Computed values

* RuRhNiAl3 (space group P4mm): LDA density of states within about 0.2 eV of the Fermi energy 0.277 states/eV per atom
* cubic La3Y (space group Pm-3m, No. 221): GGA-PBEsol density of states within about 0.4 eV of the Fermi energy 1.452 states/eV per atom, G_VRH 20.24 GPa, Young's modulus E in the Hill approximation 50.21 GPa, maximum zone-centre phonon frequency ω_max of the modelled cell 120.2 cm-1, ν_VRH 0.240, aggregate compressional wave velocity VP 3.077 km s⁻¹
* monoclinic GeSi3 (space group P2/m, No. 10): optB88-vdW min. optical phonon freq. at Γ (imag. as negative) 79.45 cm-1
* trigonal NaInSnF6 (space group P312, No. 149): HISS calculated energy band gap 4.95 eV